Simulation summary

Crystal, System, Theory, Remark, Onset energy of the oxygen K-edge NEXAFS spectrum at the 0.25 Mb level [eV], O K-edge absorption centroid position in the 528–548 eV window [eV], "X-ray absorption peak energy Ep (O K edge, 1st of 5 peaks) [eV]", Energy of the 2nd of 5 peaks in the O K-edge XANES [eV], O K-edge photoabsorption peak location (no. 3 of 5) [eV], O K-edge XANES peak energy (peak 4 of 5) [eV]
amorphous InGaZnO4 quenched at 3 K/ps, "O atom (neighbours Ga at 1.77 Å (which has 3 O), Ga at 1.83 Å (4 O), Zn at 2.08 Å (5 O); 3.12 Å from the defect) at an O vacancy (charge +2; the missing O was bonded to 1 In, 1 Ga and 1 Zn; nearest metals In at 2.1 Å, Ga at 2.4 Å, Zn at 2.7 Å, Ga at 3.6 Å and Ga at 3.7 Å), 1 eV broadening applied, energy calibrant: measured ZnO peak", r²SCAN with a full core hole, such values missed their lab check; a learned potential made the glass; includes a lasting rearrangement of the glass, 531.27, 538.79, 531.7, 536.1, 537.9, 543.4